DFT results

Calculations on Ce-doped monoclinic (P21/c) ZrO2 with 12.5% of the cation sites substituted, the dopants filling adjacent cation planes in turn, normal to the polar phase's c axis (Zr28Ce4O64 periodic cell, no epitaxial constraint, relaxed lattice) with r²SCAN (remark: not checked against measurements) yield an energy relative to the polar orthorhombic Pca2_1 phase of -23.9 meV per formula unit.